Calculated properties

Pt<sub>2</sub>Te<sub>2</sub>Se (No. 166) by r²SCAN+rVV10 => net magnetization 0.00 μ_B/atom
Sr<sub>2</sub>Os<sub>3</sub>B<sub>5</sub> (No. 5) by GGA-PBE => net magnetization 0.00 μ_B/atom
PtRhTe3 (R-3m) by r²SCAN+rVV10 => net magnetization 0.00 μ_B/atom
Li<sub>4</sub>Ca<sub>2</sub>CuN<sub>3</sub> (No. 65) by HSE06 hybrid DFT => net magnetization 0.00 μ_B/atom
Cr<sub>3</sub>VN<sub>4</sub> (No. 187) by GGA-PBE => net magnetization 0.06 μ_B/atom
ordered Sc<sub>0.5</sub>Ga<sub>0.5</sub>N (No. 156) by r2SCAN meta-GGA => net magnetization 0.00 μ_B/atom
Ta<sub>6</sub>AlGe (No. 5) by GGA-PBE => net magnetization 0.00 μ_B/atom
Ni<sub>2</sub>Fe<sub>3</sub>F<sub>10</sub> (No. 12) by r²SCAN+U => net magnetization 0.53 μ_B/atom
BiBeO2Cl (C2221) by r²SCAN+rVV10 => net magnetization 0.00 μ_B/atom
Mg2ZrTiO6 (R3) by r2SCAN meta-GGA => net magnetization 0.00 μ_B/atom
CsPb<sub>2</sub>RhO<sub>6</sub> (No. 162) by r²SCAN+rVV10 => net magnetization 0.00 μ_B/atom
Ac3NS3 (P63/m) by r2SCAN meta-GGA => net magnetization 0.00 μ_B/atom
bismuth oxysulfide (No. 12) by r²SCAN+rVV10 => net magnetization 0.00 μ_B/atom
Zr<sub>4</sub>N<sub>3</sub> (No. 166) by r2SCAN meta-GGA => net magnetization 0.00 μ_B/atom
tetragonal lithium indium oxide by GGA-PBE => net magnetization 0.00 μ_B/atom
CoNi3As4 (P63/mmc) by r2SCAN meta-GGA => net magnetization 0.06 μ_B/atom
niobium oxytrifluoride (No. 44) by r²SCAN+rVV10 => net magnetization 0.00 μ_B/atom
CuBe<sub>2</sub>AlSe<sub>4</sub> (No. 121) by HSE06 hybrid DFT => net magnetization 0.00 μ_B/atom
Sr2AsF (Pnma) by r2SCAN meta-GGA => net magnetization 0.00 μ_B/atom
Ba4Fe4O9 (Cmmm) by r²SCAN+U => net magnetization 0.00 μ_B/atom
Co<sub>5</sub>Ru<sub>3</sub>P<sub>4</sub> (No. 6) by r²SCAN+rVV10 => net magnetization 0.49 μ_B/atom
AgNiF<sub>4</sub> (No. 14) by r2SCAN meta-GGA (remark: the magnetic order is undecided) => net magnetization 0.17 μ_B/atom
ZrTiAs (I4/mmm) by r2SCAN meta-GGA => net magnetization 0.00 μ_B/atom
OsBeSi (No. 43) by r2SCAN meta-GGA => net magnetization 0.00 μ_B/atom